Formula	Space group	Method	Remark	Result
triclinic Tc$_3$Se$_4$F	P$\bar{1}$	r2SCAN+rVV10	-	theoretical least direct gap 0.86 eV
monoclinic TcScCa$_2$O$_6$	P2$_1$/c	HSE06	-	theoretical least direct gap 1.42 eV
monoclinic Fe$_2$K$_4$O$_5$	P2$_1$/c	HSE06	-	theoretical least direct gap 4.40 eV
orthorhombic Hf$_2$CoSrN$_4$	Cmcm	HSE06	-	theoretical least direct gap 1.41 eV; theoretical band gap with spin-orbit coupling 1.12 eV
Ruddlesden–Popper Ti$_2$Nd$_2$O$_5$S$_2$	-	HSE06	4f levels left out	theoretical least direct gap 2.03 eV
monoclinic Pt$_2$O$_2$F$_3$	C2/c	HSE06	-	theoretical least direct gap 0.66 eV
monoclinic Hf$_3$Cs$_4$Se$_{14}$	C2/c	r2SCAN+rVV10	-	theoretical least direct gap 1.89 eV; theoretical band gap with spin-orbit coupling 1.87 eV
cubic Al$_6$Cd$_4$O$_{12}$Se	I$\bar{4}$3m	r²SCAN	-	theoretical least direct gap 3.25 eV
monoclinic Ga$_2$MnBr$_6$Cl$_2$	C2/m	HSE06	-	theoretical least direct gap 4.23 eV
monoclinic FrSb$_2$	C2/m	HSE06	-	theoretical least direct gap 1.26 eV; theoretical band gap with spin-orbit coupling 0.91 eV; theoretical least direct gap with spin-orbit coupling 1.21 eV
KLiTcF6	P-31c	r²SCAN	-	theoretical least direct gap 4.22 eV
hexagonal HoK$_3$Si$_2$O$_7$	P6$_3$/mcm	HSE06	4f levels left out	theoretical least direct gap 5.35 eV
monoclinic ordered Cs$_{0.25}$Rb$_{0.5}$K$_{0.25}$I	P2/m	r2SCAN+rVV10	-	theoretical least direct gap 4.39 eV; theoretical band gap with spin-orbit coupling 4.08 eV
orthorhombic PuBa$_5$N$_4$F$_2$	Amm2	HSE06	-	theoretical least direct gap 1.85 eV
tetragonal Bi$_2$CdYbCs$_2$	P$\bar{4}$m2	HSE06	-	theoretical least direct gap 0.86 eV; theoretical band gap with spin-orbit coupling 0.37 eV; theoretical least direct gap with spin-orbit coupling 0.46 eV
monoclinic PuY$_2$K$_2$S$_6$	C2/m	HSE06	-	theoretical least direct gap 2.21 eV
monoclinic WF$_5$	C2/c	r2SCAN+U+rVV10	-	theoretical least direct gap 1.81 eV; theoretical band gap with spin-orbit coupling 1.74 eV
triclinic CoAu$_3$(NH$_3$)$_6$(CN)$_6$·2H$_2$O	P$\bar{1}$	HSE06	-	theoretical least direct gap 3.65 eV; theoretical band gap with spin-orbit coupling 3.44 eV; theoretical least direct gap with spin-orbit coupling 3.44 eV
monoclinic MnF$_2$·2H$_2$O	C2/m	HSE06	-	theoretical least direct gap 5.24 eV
orthorhombic PbSr$_2$BaBr$_8$	Pmmm	HSE06	-	theoretical least direct gap 4.66 eV; theoretical band gap with spin-orbit coupling 3.76 eV; theoretical least direct gap with spin-orbit coupling 3.85 eV
triclinic C$_{30}$H$_{28}$CuN$_8$O$_6$S$_2$	P$\bar{1}$	HSE06	-	theoretical least direct gap 2.70 eV
tetragonal TlLiBr$_4$	I$\bar{4}$	HSE06	-	theoretical least direct gap 2.83 eV; theoretical band gap with spin-orbit coupling 2.68 eV; theoretical least direct gap with spin-orbit coupling 2.68 eV
trigonal IrRbSbO$_6$	P312	HSE06	-	theoretical least direct gap 1.81 eV
hexagonal PdSrO$_3$	P6$_3$mc	HSE06	-	theoretical least direct gap 3.54 eV; theoretical band gap with spin-orbit coupling 3.27 eV